Simulation summary

At the RPBE//r2SCAN+rVV10 level, the reaction Hf(NO3)4 → HfN4O11* + O* (in which further bonds part too) on Ru(0001) (clean surface) (1.01 nm² cell) (remark: not checked against measurements; other bonds change too) shows a reaction energy before product desorption, relative to the separated reactants of -3.63 eV. According to r2SCAN meta-GGA, an O vacancy near the interface of amorphous Hf0.5Zr0.5O2 on amorphous SiO2 (1.2 Å into the amorphous Hf0.5Zr0.5O2 from interface 1, total charge +1, reaction: H in the O vacancy → the vacancy + H on a nearby anion) (remark: one path at one site in one model; not checked against measurements) has an E<sub>TS</sub> − E<sub>IS</sub> of 3.00 eV, a reverse barrier of 0.55 eV and a reaction energy (negative = exothermic) of 2.45 eV. At the r2SCAN meta-GGA level, the 10 non-hydroxyl O atoms (those within 4 Å of the defect) at interstitial H (charge +1; as a hydroxyl; nearest metals In at 2.5 Å, Zn at 2.6 Å, Zn at 2.8 Å, Ga at 2.9 Å and Zn at 3.2 Å) in amorphous InGaZnO4 of low density (5.53 g/cm³) (remark: not checked against measurements; a learned potential made the glass; without the cell's charged background, about 0.2 eV higher per unit of positive charge) shows an average defect-induced change in the initial-state O 1s binding energy of the same atoms of 0.04 eV. At the rev-vdW-DF2//r2SCAN+rVV10 level, Mo(NMe2)4 adsorbed on amorphous Al2O3 with 7.2 OH per nm² (coverage 0.90 per nm², intact) (remark: not checked against measurements; one small patch, and a learned potential made the glass; the surface is metastable, as it has a lower form; at best metastable, as a reacted form is lower in r2SCAN+rVV10) shows an E<sub>ads</sub> (negative for stable adsorption) of -1.16 eV. According to optB88-vdW//rev-vdW-DF2, the splitting of surface-bound Al(C<sub>2</sub>H<sub>5</sub>)(acac) into Al(C<sub>2</sub>H<sub>5</sub>) and acac adsorbates on the CoAl(110) surface terminated by aluminum and cobalt (acac: acetylacetonate) (remark: the same calculation in rev-vdW-DF2 missed its lab check; the program warned about an electronic state; the saddle has no imaginary mode on a rigid slab; DFT didn't follow the whole path) has a transition-state energy relative to the adsorbed reactant of 0.87 eV. According to r2SCAN+rVV10, the bare (10-10) surface of β-Si<sub>3</sub>N<sub>4</sub> (1.32 nm² cell) has an E<sub>v</sub> of the slab's upper half relative to E<sub>vac</sub> of -5.14 eV and a CBM of the slab's upper half vs. vacuum of -3.24 eV. At the r2SCAN meta-GGA level, one excess Au atom in hydrogenated a-Si with 10% H (charge 0, mean over cells' lowest sites) (remark: a learned potential made the glass; charge or spin leaves the guest in some cells) shows a total magnetisation of 1 Bohr magnetons. At the HISS level, a Sr-for-Hf substitution in m-hafnium(IV) oxide (net spin 1 μB at charge -1 and 0 μB at charge -2) (remark: one charge is never the lowest (negative U)) shows a ΔQ (-1/-2) of 3.54 amu^½ Å and a largest atomic displacement between the -1 and -2 charge states of 0.26 Å. According to LAK on r2SCAN geometries, a Ga atom (neighbours O at 1.91, 1.92, 1.94, 2.04 and 2.10 Å; nearest metal Ga at 2.98 Å; 4.47 Å from the defect) at an O vacancy (charge +1; the missing O was bonded to 3 Ga; nearest metals Ga at 1.7 Å, Ga at 2.0 Å, Ga at 2.8 Å, Ga at 3.1 Å and Ga at 3.4 Å) in am-Ga<sub>2</sub>O<sub>3</sub> (remark: a learned potential made the glass; it may ionize in a larger cell; this form is never the stable one in HSE06) has an atomic s spin population ρ<sub>s</sub> in the PAW sphere of 0.023 electrons, a p-projected spin density integrated over the atomic PAW sphere of 0.014 electrons and a d-orbital spin population in the atom's PAW sphere of 0.001 electrons. According to r2SCAN on HSE06 geometries, As on Al's site in wurtzite AlN (space group P63mc) (charge -1, spin 1/2, about Cs symmetry, nucleus: Al with 4 N at 1.87 to 1.88 Å, 3.2 Å from the atom with the most spin, mean of 2 alike) (remark: this charge is never the stable one; the isotropic part lacks core polarization) has an isotropic hyperfine parameter a for ²⁷Al of 5.55 MHz and a ²⁷Al anisotropic hyperfine constant b (A∥ = a + 2b) of 0.60 MHz. According to scalar-relativistic r2SCAN, an isolated neutral Ca–Pb atom pair (lowest electronic state found, head-on collision, by centre-of-mass energy) (remark: not checked against measurements) has a turning-point distance for a collision energy of 300 eV of 0.894 Å, a turning-point distance for a collision energy of 1000 eV of 0.646 Å and a turning-point distance for a collision energy of 3000 eV of 0.4541 Å. At the RPBE at r2SCAN's lattice level, interstitial O next to interstitial O in α-quartz SiO2 (space group P3221) (charge 0, C1 symmetry) shows a bond length r(O–O) in the defect center of 1.218 Å. According to r2SCAN meta-GGA, an O atom (bonded to 3 In and 1 Zn; 3.73 Å from the defect) at an O vacancy (charge +2; the missing O was bonded to 4 In; nearest metals In at 2.1 Å, In at 2.4 Å, In at 2.5 Å, In at 2.6 Å and Zn at 3.7 Å) in amorphous In-Ga-Zn-O (In:Ga:Zn = 5:1:3) (remark: such values missed their lab check; a learned potential made the glass) has a ¹⁷O quadrupolar coupling constant C_Q of 2.96 MHz and an asymmetry parameter of the nuclear quadrupole interaction of 0.64. According to r2SCAN+rVV10, the band of the As-H stretch of AsH bonded to three Ga (6 modes per cell) on (110) face of GaAs whose topmost Ga atoms each carry one OH and whose topmost As atoms each carry one H (1.4 nm² cell) (remark: not checked against measurements) has an infrared band strength per cell for out-of-plane polarisation of 15 km/mol. At the harmonic transition-state theory on RPBE//rev-vdW-DF2 level, CH<sub>2</sub>CO(ads) → CH<sub>2</sub>C(ads) + O(ads) on the Rh(111) surface shows a log₁₀ of the forward rate constant k<sub>f</sub> (s⁻¹) at 200 °C of -1.6, a log₁₀ of the forward rate constant k<sub>f</sub> (s⁻¹) at 300 °C of 0.9, a log₁₀ of the forward rate constant k<sub>f</sub> (s⁻¹) at 400 °C of 2.7, a log10 of the backward rate constant in site⁻¹ s⁻¹ at 300 °C and unit coverages of -0.8 and a log10 γ at 300 °C, γ = reaction probability per gas-surface collision of -10.3. At the harmonic transition-state theory on rev-vdW-DF2 level, the reaction CH4* → CH3* + H* on Si-terminated PtSi(011) (axes b < a < c) (remark: this method missed its lab check on barriers) shows a log₁₀ of the forward rate constant k<sub>f</sub> (s⁻¹) at 200 °C of -1.3, a log₁₀ of the forward rate constant k<sub>f</sub> (s⁻¹) at 300 °C of 0.7, a log₁₀ of the forward rate constant k<sub>f</sub> (s⁻¹) at 400 °C of 2.2, a log10 of the backward rate constant in site⁻¹ s⁻¹ at 300 °C and unit coverages of -6.7 and a log10 γ at 300 °C, γ = reaction probability per gas-surface collision of -10.9. At the r2SCAN meta-GGA level, an O atom (bonded to 2 Ga and 1 Zn; 3.52 Å from the defect) at interstitial H (charge -1; as a hydroxyl; nearest metals Zn at 2.5 Å, In at 2.7 Å, Ga at 2.8 Å, In at 2.8 Å and In at 3.0 Å) in amorphous In-Ga-Zn-O (In:Ga:Zn = 1:3:2) (remark: not checked against measurements; a learned potential made the glass; metals trap two of the electrons, and in HSE06 such forms are almost never as stable as charge +1; includes a lasting rearrangement of the glass; without the cell's charged background, about 0.2 eV higher per unit of positive charge; with the core hole its sign may differ) shows an O 1s binding energy shift without final-state effects, relative to the O average in the defect-free film of 0.28 eV and an O 1s binding energy shift in the initial-state approximation, relative to the same atom without the defect of 0.06 eV. According to r2SCAN with semicore states, an O atom (bonded to 1 Ga and 3 Zn at 1.85 to 2.17 Å) in a-GaZnO (Ga:Zn = 1:2) (defect-free, quenched sample 2) (remark: such values missed their lab check; a learned potential made the glass) has a ¹⁷O quadrupolar coupling constant C_Q of 2.39 MHz. At the r2SCAN+rVV10 level, the reaction GaCl3(g) → GaCl2* + Cl* (dissociative adsorption) at two neighbouring atoms of a step's edge (bare Si and bare Si) on otherwise H-covered Si(001)-2×1 with unrebonded SB steps (4.73 nm² cell) (remark: the saddle covers only a later part of the step) shows a ZPE correction to the activation barrier, measured from the start of the path of 0.00 eV and a ZPE contribution to the saddle-point energy relative to the separated reactants of 0.04 eV. According to B3LYP-D4/C-PCM, the reaction of F⁻ with the SiGe oxide cluster model SiF<sub>3</sub>-OGe(OH)<sub>3</sub> that breaks the Si–O bond in aqueous solution (3 further explicit waters, etchant at 1 mol/L, associative path) (remark: this method missed its lab check) has a Gibbs free energy increase at 25 °C between the two points that define the ωB97M-V barrier of 41.0 kJ/mol. At the harmonic transition-state theory on RPBE//rev-vdW-DF2 level, the elementary step CH<sub>2</sub>CH* + * → CH<sub>2</sub>C* + H* on CoSi<sub>2</sub>(111) with Si termination shows a log₁₀ of the forward rate constant k<sub>f</sub> (s⁻¹) at 200 °C of 3.5, a log₁₀ of the forward rate constant k<sub>f</sub> (s⁻¹) at 300 °C of 5.3, a log₁₀ of the forward rate constant k<sub>f</sub> (s⁻¹) at 400 °C of 6.6 and a log10 of the backward rate constant in site⁻¹ s⁻¹ at 300 °C and unit coverages of 8.6. According to RPBE on rescaled r2SCAN geometries, O<sub>i</sub> diffusion in Ti<sub>2</sub>AlC (space group P6<sub>3</sub>/mmc) (remark: not checked against measurements; reaching this path from the most stable site may cost more) has a migration energy for three-dimensional diffusion excluding zero-point energy of 4.11 eV and a migration energy E<sub>m</sub> for three-dimensional diffusion including r2SCAN ZPE of 4.12 eV. According to HISS, a Si dangling bond (backed by three Si) with added Cl near the interface of Al2O3 on Si(001) (0.9 Å into the Si from interface 1, the upper (001) face of Si against Al2O3) (remark: one site in one model; shallow levels aren't counted; a lower structure may be missing; the passivant also bonds to other atoms) has a charge state stable for all Fermi levels in the Si band gap of 0.00 e. At the transition-state theory on optB88-vdW//r2SCAN+rVV10 level, the reaction RuO4 → RuO3* + O* at a full inhibitor layer of benzotriazole (bound by benzotriazole → C6H4N3* + ½ H2; 4.7 per nm²) on Cu(111) (clean surface) (1.48 nm² cell, gas at 10 Pa) (remark: not checked against measurements; from a constrained structure, not a true saddle; the adsorbed precursor is ionized, so this holds only at about one per cell; the inhibitors move aside, over an unknown barrier; the rate leaves out the wait in a deeper state, so may be far too fast; the top may be a constrained point on the way into the layer; with estimated vibrations) shows a log10 of the site-normalized net reaction rate in s⁻¹ at 150 °C, with competing channels neglected of -10.8, a log10 of the site-normalized net reaction rate in s⁻¹ at 250 °C, with competing channels neglected of -8.6 and a log10 of the site-normalized net reaction rate in s⁻¹ at 350 °C, with competing channels neglected of -7.1.